DFT results

| Crystal | Symmetry | Case | Functional | Surface energy γ relative to the bulk crystal and gas-phase H<sub>2</sub> [J/m²] |
|---|---|---|---|---|
| SnGe2 | C2/m | (100) surface, 9.0 Å film, hydrogen-capped | DFT-r2SCAN | 0.724 |